Calculated properties

We ran HSE06 hybrid DFT on a Fe dopant on an Ir site (Fe_Ir) in Sr₂IrCoSi₂ (P-4m2) (1-in-4 replacement) and found that its density of states within about 0.4 eV of the Fermi level is 0.434 states/eV per atom. We ran DFT (PBEsol) on copper chromium disulfide(11-20) surface (R3m) (3.5 Å thick) and found that its mean distance to the nearest neighbour is 2.221 Å, its distance between the film's outermost nuclei is 2.145 Å and its shortest distance between two atoms is 2.208 Å. When ordered Ta₀.₅Nb₀.₅C(100) surface (P4/nmm) (7.9 Å thick) is calculated with DFT (PBEsol), the density of states within about 0.2 eV of the Fermi level is 0.468 states/eV per atom. We ran HSE12 on Rb₂IrClBr₅ (I4mm) and found that its largest spin moment on one atom is 0.769 μB. When Sc₂RuIr(110) surface (Fm-3m) (4.5 Å thick) is calculated with DFT (PBEsol), the density of states within about 0.2 eV of the Fermi level is 1.187 states/eV per atom. When an As dopant on a Sn site (As_Sn) (site 2 of 4) in Si₆CSn₄Ge (P1) (1-in-12 replacement) is calculated with OFR2, the density of states within about 0.4 eV of the Fermi level is 0.145 states/eV per atom. We ran r2SCAN+D3(BJ)-ATM on a Bi dopant on a Mg site (Bi_Mg) in MgSc₂MoO₆ (R3) (1-in-4 replacement) and found that its computed widest gap near the Fermi level is 0.508 eV and its computed gap between filled and empty levels is 0.484 eV. When rutile tungsten dioxide(101) surface (9.4 Å thick) is calculated with rev-vdW-DF2 (remark: doubtful: it includes the strain energy of another functional's geometry), the surface energy is 1.35 J/m². We ran r2SCAN meta-GGA on Ba₂Ca₂Bi₂S (Fmmm) and found that its volume is 36.6 Å³ per atom. When an Al dopant on a Si site (Al_Si) in Ti₃SiN₂ (P6₃/mmc) (1-in-8 replacement) is calculated with r2SCAN meta-GGA, the lattice constant a is 2.966 Å, the lattice constant c is 17.88 Å, the mean distance from the doped site to its 12 nearest neighbours is 2.834 Å and the change in volume per atom is 0.406 %. When Hf₂TiNi(110) surface (P4/mmm) (8.8 Å thick) is calculated with r2SCAN meta-GGA, the mean distance to the nearest neighbour is 2.617 Å, the distance between the film's outermost nuclei is 6.845 Å and the shortest distance between two atoms is 2.500 Å. We ran MACE-MPA-0 (machine-learned potential) on a neutral H interstitial defect (Hᵢ) in Hf₃Zr₄N₇ (C2/m) (42 atoms per supercell, pure elements as reference) and found that its formation energy is 0.84 eV. When YBiO₄(010) surface (C2/c) (11.0 Å thick) is calculated with vdW-DF3-opt2, the ionization potential is 7.30 eV. We ran DFT (PBEsol) on an As dopant on a Sn site (As_Sn) in SnGe₅ (Cm) (1-in-6 replacement) (remark: doubtful) and found that its substitution energy is 0.38 eV. When Cd₂ZnTe₃(010) surface (Cc) (13.5 Å thick) is calculated with PET-OMat-S+D3(BJ) (machine-learned potential), the surface energy is 0.39 J/m². When delafossite silver indium oxide is calculated with HSE06 hybrid DFT, the computed widest gap near the Fermi level is 1.636 eV and the computed gap between filled and empty levels is 1.636 eV. Experimentally, it has a band gap of 1.9 eV (α, delafossite). When Nb₃W₃Mo₂(100) surface (Immm) (9.0 Å thick) is calculated with optPBE-vdW (remark: doubtful: it includes the strain energy of another functional's geometry), the surface energy is 2.82 J/m². We ran TM on Y₂Pt₂Sn (P4/mbm) (remark: doubtful: it includes the strain energy of another functional's geometry) and found that its formation energy is -1.09 eV per atom. We ran DFT-LDA on a (100) surface slab of RhPt₂Zn (thickness ≈ 8 Å, indexed as {110} in the underlying tetragonal cell, Ir substituted for the outermost Pt) and found that its work function is 5.53 eV. When ScAuAg(110) surface (I4mm) (9.9 Å thick) is calculated with DFT (PBEsol), the density of states within about 0.2 eV of the Fermi level is 0.580 states/eV per atom. When S substituting for Te (next to 3 Na, 1 Sr and 2 Th) in Na2SrThTe4 (P2/m) (1 in 16) is calculated with MACE-MPA-0 (machine-learned potential), the substitution energy is -0.82 eV. We ran r2SCAN meta-GGA on Sn substituting for Sb in Hf5Ga2Sb (Fmmm) (1 in 4) and found that its density of states within about 0.4 eV of the Fermi level is 0.925 states/eV per atom. We ran DFT (PBEsol) on a neutral F monovacancy (V_F) in rhombohedral scandium fluoride (R-3c) (supercell of 32 atoms) and found that its mean outward shift of the defect site's first shell of neighbours is -0.031 Å and its largest shift of a host atom is 0.148 Å. We ran r2SCAN-L on RbIrPoO₆ (P312) and found that its largest spin moment on one atom is 1.053 μB.